Simulation summary

1. Nb5Al(010) (Cmmm, orthorhombic), 13.6 Å film: DFT (r2SCAN) specific surface energy 2.54 J m-2